According to r2SCAN + spin-orbit coupling, holes in LaBiO3 [R-3] has a highest power factor over relaxation time (300 K) of 9.3 ×10¹⁰ W/(m K² s), a highest power factor over relaxation time (600 K) of 15 ×10¹⁰ W/(m K² s) and a highest power factor over relaxation time (900 K) of 17 ×10¹⁰ W/(m K² s).

At the HSE06 + spin-orbit coupling level, electrons in Ca2Al2O5 [Fmmm] shows a highest power factor over relaxation time (300 K) of 2.8 ×10¹⁰ W/(m K² s), a highest power factor over relaxation time (600 K) of 7.7 ×10¹⁰ W/(m K² s) and a highest power factor over relaxation time (900 K) of 14 ×10¹⁰ W/(m K² s).

According to r2SCAN + spin-orbit coupling, CB electrons in monoclinic Hf₃O₈Sn [P2] has a highest power factor over relaxation time (with a coefficient of at least 100 microvolt per K, 600 K) of 14 ×10¹⁰ W/(m K² s).

According to HSE06 + spin-orbit coupling, hole-type charge carriers in monoclinic Se₄SnTe [C2/m] has a highest power factor over relaxation time (with a coefficient of at least 100 microvolt per K, 300 K) of 12 ×10¹⁰ W/(m K² s).

According to r2SCAN + spin-orbit coupling, hole-type charge carriers in tetragonal AlInSe₄Zn [I4̄] has a highest power factor over relaxation time (with a coefficient of at least 100 microvolt per K, 300 K) of 11 ×10¹⁰ W/(m K² s).

According to r2SCAN + spin-orbit coupling, electrons in Ba3In2O5F2 [I4/mmm] has a highest power factor over relaxation time (300 K) of 3.2 ×10¹⁰ W/(m K² s), a highest power factor over relaxation time (600 K) of 8.6 ×10¹⁰ W/(m K² s) and a highest power factor over relaxation time (900 K) of 14 ×10¹⁰ W/(m K² s).

At the r2SCAN + spin-orbit coupling level, hole-type charge carriers in hexagonal CaOSeZn [P6₃mc] shows a highest power factor over relaxation time (with a coefficient of at least 100 microvolt per K, 300 K) of 4.3 ×10¹⁰ W/(m K² s) and a highest power factor over relaxation time (with a coefficient of at least 100 microvolt per K, 600 K) of 19 ×10¹⁰ W/(m K² s).

According to r2SCAN + spin-orbit coupling, electrons in LaY3(BO3)4 [R32] (remark: The electrons are so heavy that they may hop rather than move in bands, which the calculation assumes) has a highest power factor over relaxation time (300 K) of 0.96 ×10¹⁰ W/(m K² s), a highest power factor over relaxation time (600 K) of 0.65 ×10¹⁰ W/(m K² s) and a highest power factor over relaxation time (900 K) of 0.53 ×10¹⁰ W/(m K² s).

According to HSE06 + spin-orbit coupling, hole-type charge carriers in rhombohedral CdGa₄SSb₄ [R3m] has a highest power factor over relaxation time (with a coefficient of at least 100 microvolt per K, 300 K) of 2.4 ×10¹⁰ W/(m K² s), a highest power factor over relaxation time (with a coefficient of at least 100 microvolt per K, 600 K) of 4.3 ×10¹⁰ W/(m K² s) and a highest power factor over relaxation time (with a coefficient of at least 100 microvolt per K, 900 K) of 14 ×10¹⁰ W/(m K² s).

At the HSE06 + spin-orbit coupling level, hole-type charge carriers in orthorhombic AsInSr [Pnma] shows a highest power factor over relaxation time (300 K) of 4.2 ×10¹⁰ W/(m K² s), a highest power factor over relaxation time (600 K) of 9.5 ×10¹⁰ W/(m K² s) and a highest power factor over relaxation time (900 K) of 13 ×10¹⁰ W/(m K² s).

According to HSE06 + spin-orbit coupling, hole-type charge carriers in tetragonal AlBCu₂Se₄ [I4̄] has a highest power factor over relaxation time (300 K) of 11 ×10¹⁰ W/(m K² s), a highest power factor over relaxation time (600 K) of 37 ×10¹⁰ W/(m K² s) and a highest power factor over relaxation time (900 K) of 59 ×10¹⁰ W/(m K² s).

According to HSE06 + spin-orbit coupling, electrons in 6H-CdI2 [P-3m1] has a highest power factor over relaxation time (300 K) of 8.9 ×10¹⁰ W/(m K² s), a highest power factor over relaxation time (600 K) of 23 ×10¹⁰ W/(m K² s) and a highest power factor over relaxation time (900 K) of 41 ×10¹⁰ W/(m K² s).

At the r2SCAN + spin-orbit coupling level, hole-type charge carriers in tetragonal GaRh₂SbTa₂ [I4̄2d] (remark: The undoped crystal's own electrons and holes change the coefficient by 10 μV/K or more up to 10¹⁹ per cm³ at 900 K, and the second set's often at heavier doping and lower temperature too. Those values, of which some even have their sign reversed, hang on the gap, and on giving electrons and holes the same relaxation time. HSE06 gives these bands a gap of 1.27 eV) shows a highest power factor over relaxation time (300 K) of 13 ×10¹⁰ W/(m K² s), a highest power factor over relaxation time (600 K) of 34 ×10¹⁰ W/(m K² s) and a highest power factor over relaxation time (900 K) of 47 ×10¹⁰ W/(m K² s).

At the HSE06 + spin-orbit coupling level, CB electrons in orthorhombic BaGe₂Sr₃ [Pmc2₁] shows a highest power factor over relaxation time (with a coefficient of at least 100 microvolt per K, 300 K) of 2.2 ×10¹⁰ W/(m K² s), a highest power factor over relaxation time (with a coefficient of at least 100 microvolt per K, 600 K) of 6.0 ×10¹⁰ W/(m K² s) and a highest power factor over relaxation time (with a coefficient of at least 100 microvolt per K, 900 K) of 21 ×10¹⁰ W/(m K² s).

According to HSE06 + spin-orbit coupling, hole-type charge carriers in double perovskite La₂MgO₆Pt has a highest power factor over relaxation time (300 K) of 5.2 ×10¹⁰ W/(m K² s), a highest power factor over relaxation time (600 K) of 9.2 ×10¹⁰ W/(m K² s) and a highest power factor over relaxation time (900 K) of 10 ×10¹⁰ W/(m K² s).

At the r2SCAN + spin-orbit coupling level, holes in HfS2 [R-3m] (remark: The undoped crystal's own electrons and holes change the coefficient by 10 μV/K or more up to 10¹⁸ per cm³ at 900 K, and the second set's often at heavier doping and lower temperature too. Those values hang on the gap, and on giving electrons and holes the same relaxation time. r2SCAN usually makes a gap too narrow. HSE06 gives these bands a gap of 1.75 eV) shows a highest power factor over relaxation time (300 K) of 16 ×10¹⁰ W/(m K² s), a highest power factor over relaxation time (600 K) of 36 ×10¹⁰ W/(m K² s) and a highest power factor over relaxation time (900 K) of 61 ×10¹⁰ W/(m K² s).

At the r2SCAN + spin-orbit coupling level, electrons in Hg2OCl [C2/c] shows a highest power factor over relaxation time (300 K) of 19 ×10¹⁰ W/(m K² s), a highest power factor over relaxation time (600 K) of 36 ×10¹⁰ W/(m K² s) and a highest power factor over relaxation time (900 K) of 46 ×10¹⁰ W/(m K² s).

According to r2SCAN + spin-orbit coupling, hole-type charge carriers in orthorhombic AuBaLaSSe₂ [Cmcm] has a highest power factor over relaxation time (300 K) of 6.3 ×10¹⁰ W/(m K² s), a highest power factor over relaxation time (600 K) of 19 ×10¹⁰ W/(m K² s) and a highest power factor over relaxation time (900 K) of 32 ×10¹⁰ W/(m K² s).

At the r2SCAN + spin-orbit coupling level, hole-type charge carriers in orthorhombic ruthenium tribromide [Pmmn] (remark: The undoped crystal's own electrons and holes change the coefficient by 10 μV/K or more up to 10²⁰ per cm³ at 300 K, up to 10²¹ at 600 K and up to 10²¹ at 900 K, and the second set's often at heavier doping and lower temperature too. Those values, of which some even have their sign reversed, hang on the gap, and on giving electrons and holes the same relaxation time. r2SCAN usually makes a gap too narrow. HSE06 gives these bands a gap of 1.11 eV; The holes are so heavy that they may hop rather than move in bands, which the calculation assumes) shows a highest power factor over relaxation time (300 K) of 14 ×10¹⁰ W/(m K² s), a highest power factor over relaxation time (600 K) of 10 ×10¹⁰ W/(m K² s) and a highest power factor over relaxation time (900 K) of 0.64 ×10¹⁰ W/(m K² s).

According to HSE06 + spin-orbit coupling, electrons in SrZn2WN4 [I-42m] has a highest power factor over relaxation time (with a coefficient of at least 100 microvolt per K, 300 K) of 6.3 ×10¹⁰ W/(m K² s).

According to r2SCAN + spin-orbit coupling, electrons in Tl2Se3 [C2/c] (remark: The undoped crystal's own electrons and holes change the coefficient by 10 μV/K or more up to 10¹⁸ per cm³ at 900 K, and the second set's often at heavier doping and lower temperature too. Those values hang on the gap, and on giving electrons and holes the same relaxation time. r2SCAN usually makes a gap too narrow. HSE06 gives these bands a gap of 0.97 eV) has a highest power factor over relaxation time (with a coefficient of at least 100 microvolt per K, 300 K) of 8.6 ×10¹⁰ W/(m K² s) and a highest power factor over relaxation time (with a coefficient of at least 100 microvolt per K, 600 K) of 37 ×10¹⁰ W/(m K² s).

At the HSE06 + spin-orbit coupling level, CB electrons in monoclinic CaS₂Sn [P2₁/m] shows a highest power factor over relaxation time (with a coefficient of at least 100 microvolt per K, 300 K) of 2.3 ×10¹⁰ W/(m K² s), a highest power factor over relaxation time (with a coefficient of at least 100 microvolt per K, 600 K) of 6.6 ×10¹⁰ W/(m K² s) and a highest power factor over relaxation time (with a coefficient of at least 100 microvolt per K, 900 K) of 15 ×10¹⁰ W/(m K² s).

According to HSE06 + spin-orbit coupling, CB electrons in orthorhombic Au₂P₄Sr [Fddd] has a highest power factor over relaxation time (300 K) of 18 ×10¹⁰ W/(m K² s), a highest power factor over relaxation time (600 K) of 38 ×10¹⁰ W/(m K² s) and a highest power factor over relaxation time (900 K) of 54 ×10¹⁰ W/(m K² s).

According to r2SCAN + spin-orbit coupling, CB electrons in monoclinic O₈Sr₂Ti₃ [C2/m] has a highest power factor over relaxation time (300 K) of 16 ×10¹⁰ W/(m K² s), a highest power factor over relaxation time (600 K) of 29 ×10¹⁰ W/(m K² s) and a highest power factor over relaxation time (900 K) of 34 ×10¹⁰ W/(m K² s).

At the r2SCAN + spin-orbit coupling level, hole-type charge carriers in tetragonal Ag₂GaInSe₄ [I4̄] (remark: The undoped crystal's own electrons and holes change the coefficient by 10 μV/K or more up to 10¹⁸ per cm³ at 600 K and up to 10¹⁹ at 900 K, and the second set's often at heavier doping and lower temperature too. Those values, of which some even have their sign reversed, hang on the gap, and on giving electrons and holes the same relaxation time. r2SCAN usually makes a gap too narrow. HSE06 gives these bands a gap of 1.15 eV) shows a highest power factor over relaxation time (with a coefficient of at least 100 microvolt per K, 300 K) of 8.3 ×10¹⁰ W/(m K² s).

According to r2SCAN + spin-orbit coupling, hole-type charge carriers in rhombohedral gallium(II) telluride [R3m] (remark: The undoped crystal's own electrons and holes change the coefficient by 10 μV/K or more up to 10¹⁸ per cm³ at 600 K and up to 10¹⁹ at 900 K, and the second set's often at heavier doping and lower temperature too. Those values hang on the gap, and on giving electrons and holes the same relaxation time. r2SCAN usually makes a gap too narrow. HSE06 gives these bands a gap of 0.87 eV) has a highest power factor over relaxation time (300 K) of 3.0 ×10¹⁰ W/(m K² s), a highest power factor over relaxation time (600 K) of 8.2 ×10¹⁰ W/(m K² s) and a highest power factor over relaxation time (900 K) of 15 ×10¹⁰ W/(m K² s).

At the r2SCAN + spin-orbit coupling level, electrons in Ba9Ge4O [I4/m] (remark: The undoped crystal's own electrons and holes change the coefficient by 10 μV/K or more up to 10¹⁹ per cm³ at 600 K and up to 10²⁰ at 900 K, and the second set's often at heavier doping and lower temperature too. Those values hang on the gap, and on giving electrons and holes the same relaxation time. r2SCAN usually makes a gap too narrow. HSE06 gives these bands a gap of 0.39 eV) shows a highest power factor over relaxation time (300 K) of 6.5 ×10¹⁰ W/(m K² s), a highest power factor over relaxation time (600 K) of 16 ×10¹⁰ W/(m K² s) and a highest power factor over relaxation time (900 K) of 22 ×10¹⁰ W/(m K² s).

According to r2SCAN + spin-orbit coupling, hole-type charge carriers in cubic Li₂MgPb [Fm3̄m] (remark: The undoped crystal's own electrons and holes change the coefficient by 10 μV/K or more up to 10²¹ per cm³ at 300 K, up to 10²¹ at 600 K and up to 10²¹ at 900 K, and the second set's often at heavier doping and lower temperature too. Those values hang on the overlap, and on giving electrons and holes the same relaxation time. r2SCAN can close a real gap. HSE06 gives these bands no gap) has a highest power factor over relaxation time (300 K) of 0.22 ×10¹⁰ W/(m K² s), a highest power factor over relaxation time (600 K) of 0.51 ×10¹⁰ W/(m K² s) and a highest power factor over relaxation time (900 K) of 0.81 ×10¹⁰ W/(m K² s).

At the HSE06 + spin-orbit coupling level, CB electrons in tetragonal Ca₂Sb [I4/mmm] shows a highest power factor over relaxation time (300 K) of 6.8 ×10¹⁰ W/(m K² s), a highest power factor over relaxation time (600 K) of 14 ×10¹⁰ W/(m K² s) and a highest power factor over relaxation time (900 K) of 28 ×10¹⁰ W/(m K² s).

According to HSE06 + spin-orbit coupling, CB electrons in kesterite Ag₂SnTe₄Zn has a highest power factor over relaxation time (with a coefficient of at least 100 microvolt per K, 300 K) of 4.0 ×10¹⁰ W/(m K² s).

At the HSE06 + spin-orbit coupling level, CB electrons in cubic Al₃InSb₄ [P4̄3m] shows a highest power factor over relaxation time (300 K) of 19 ×10¹⁰ W/(m K² s), a highest power factor over relaxation time (600 K) of 65 ×10¹⁰ W/(m K² s) and a highest power factor over relaxation time (900 K) of 120 ×10¹⁰ W/(m K² s).

According to HSE06 + spin-orbit coupling, CB electrons in rhombohedral CdMgTe₂ [R3m] has a highest power factor over relaxation time (300 K) of 1.5 ×10¹⁰ W/(m K² s), a highest power factor over relaxation time (600 K) of 4.1 ×10¹⁰ W/(m K² s) and a highest power factor over relaxation time (900 K) of 7.4 ×10¹⁰ W/(m K² s).